Calculated properties

When WTiSi2 (space group Imm2) is calculated with DFT-PBE, the density of states within about 0.2 eV of the Fermi energy is 0.357 states/eV per atom and the mean carrier speed at the Fermi energy is 5.333 10⁵ m/s.

When Ta4AlSiC2 (space group Pm) (external pressure of 20 GPa) is calculated with AM05, the density of states within about 0.2 eV of the Fermi energy is 0.328 states/eV per atom.

We ran rev-vdW-DF2 on ordered Cd0.75Zn0.25Te (space group P3m1) and found that its frequency of the lowest Γ-point optical mode (negative values denote imaginary frequencies) is 27.17 cm-1.

We ran PBE+U on GdNi2Si3 (space group I4/mmm) and found that its formation energy per atom is -0.67 eV per atom.

When Pt4Zn3Sn3 (space group P2/m) is calculated with PET-OMAD-S (machine-learned potential) (remark: without LO-TO splitting), the top zone-centre optical mode is 215 cm-1.

We ran GFN1-xTB (tight binding) on WSSe (space group P-6m2) ((0001)-plane biaxial strain: +3%) and found that its strain energy per atom is 20.86 meV/atom and its ⟨σ∥⟩ (tension positive) is 5.933 GPa.

We ran WC on Ba2HfPbO6 (space group P4/mmm) and found that its volume is 15.1 Å^3/atom.

When a nanosheet of AlBAs2 is calculated with PET-OMAD-S (machine-learned potential), the formation energy per atom is 0.47 eV per atom.